{"formula": "Cs7Rb2Ag3As2I6", "sg": "R-3m", "case": "neutral I vacancy", "xc": "r²SCAN+rVV10", "change of the net moment by a vacancy [μB]": 1}
{"formula": "CoGeTeO6", "sg": "P42nm", "xc": "DFT-r2SCAN", "largest atomic moment [μB]": 2.55, "magnetisation [T]": 0.00, "size of the spin polarisation at Fermi level [%]": 0.00, "lead of parallel spins over the best other order [meV per magnetic atom]": -8}
{"formula": "FeMg", "sg": "#191", "xc": "DFT-PBEsol", "volume [Å³ per atom]": 16.1}
{"formula": "Al12Ga4LiAs16", "sg": "#217", "xc": "DFT-r2SCAN", "net moment [μB per atom]": 0.00}